[r²SCAN] copper (No. 225), decohesion at a (100) layer of ruthenium atoms substituting for copper, Ru areal density 3.92 nm⁻², i.e. 1 per 4 in-plane primitive cells, uncharged cell, interlayer spacing 1.79 Å at the cut (remark: this method missed its lab check): change in the relaxed work of separation per Ru atom (its segregation energy from the crystal to the new surface, negative if it embrittles) = 0.50 eV, relative change in the relaxed work of separation (from the pure crystal's) = 9.0 %